Calculated properties

r²SCAN+SOC predicts that the Ta$_2$TiW$_8$ (001) surface (C2/m) (film 13.7 angstroms in thickness) has a density of states within about 0.2 eV of the Fermi level of 0.670 states/eV per atom.